* Mg2LaNbO6 [R3]: r²SCAN-L average volume per atom 11.9 Å^3/atom